Simulation summary

When the titanium oxide TiO₂ (P6₂22, #180) is calculated with PBE, the bulk modulus is 77 GPa. When TiO2 (rutile, P42/mnm) is measured, the bulk modulus is 216 GPa.